Simulation summary

Q: What does r2SCAN meta-GGA give for Hf8Rh2AgAu (I4/mmm, tetragonal) (ε_biax = -2% in the (110) plane)?
A: The average volume per atom is 19.1 Å³ per atom.